Calculated properties

SiI3OC(CH3)(CHC(CH3)(O)) adsorbed on Ni/Si-terminated NiSi(111); rev-vdW-DF2 (remark: a lower, chelated state may have been missed); longest Si-I bond length in the adsorbate 2.54 angstrom